First-principles data

When Cs2CaCdBr6 [P-3m1] is calculated with DFT-r2SCAN, the r2SCAN gap without SOC is 3.84 eV. We ran DFT-r2SCAN on ZnAl2Se3S [P1] and found that its r2SCAN gap without SOC is 2.97 eV. We ran DFT-r2SCAN on F6HgMgRb2 [#225] and found that its r2SCAN gap without SOC is 3.78 eV. When Bi4O11V2 [#1] is calculated with DFT-r2SCAN, the r2SCAN gap without SOC is 3.19 eV. We ran DFT-r2SCAN on C14H9ClN2 [#4] and found that its r2SCAN gap without SOC is 2.61 eV. We ran DFT-r2SCAN on Li2SnN2 [P-3m1] and found that its r2SCAN gap without SOC is 2.54 eV. When C26H26N2S4 [#1] is calculated with DFT-r2SCAN, the r2SCAN gap without SOC is 1.34 eV. We ran DFT-r2SCAN on RbAg3Se2 [C2/m] and found that its r2SCAN gap without SOC is 0.37 eV.